Computed values

Hg4Cd6SnSe12 (space group P-42m)
functional: r²SCAN+rVV10
enthalpy of formation: -0.51 eV/atom

(11-20) Gd3CoAl3Si2 surface (space group P-62m)
functional: r²SCAN
surface energy σ: 1.38 J/m²

Mg2ZnTe3 (space group Cc), (010) surface
functional: r²SCAN
non-dissociative H2 adsorption energy with the r2SCAN functional: -0.10 eV

Sr2CaTi3O9 (space group P4/mmm)
functional: r²SCAN
magnetic moment: 0.00 μB/atom